DFT results

Crystal & Space group & Case & Functional & Remark & Result \\
\hline
HZO & Pc, monoclinic & defect pair of a substitutional tungsten impurity at the hafnium site and an oxygen-site vacancy, polar orthorhombic phase, Hf and Zr in alternate (001) planes, charge -2, on the O site with 2 Zr at 2.04 to 2.16 Å and 1 Hf at 2.13 Å, atom: Zr with 6 O at 2.19 to 2.50 Å and 1 W at 2.70 Å, 1.8 Å from the defect & HSE06 ΔSCF on r2SCAN geometries & such values missed their lab check, which had only other elements; less sure, as charge may have moved towards the hole & change in zirconium 3d binding energy from its perfect-crystal value -2.29 eV \\
amorphous Al2O3 capped with amorphous ZrO2 & - & Zr atom (bonded to 6 O at 2.04 to 2.31 Å; 3.6 Å from the defect's centre; 3.6 Å into the amorphous ZrO2 from the interface) at an O vacancy (charge +2; 4.2 Å into the amorphous ZrO2 from the interface) in a stack & PBEsol ΔSCF on HSE06 geometries & atoms' shifts narrowly missed their lab check; one small model of the interface; includes a wider rearrangement of the stack; atoms move off their sites & EB − ⟨EB⟩ for Zr 3d (average taken inside the amorphous ZrO2 without the defect) 0.32 eV; initial-state Zr 3d CLS vs. the mean line of the defect-free a-ZrO2 interior 0.28 eV; total minus initial-state Zr 3d BE shift, both measured from the mean line inside the amorphous ZrO2 with the defect absent 0.04 eV \\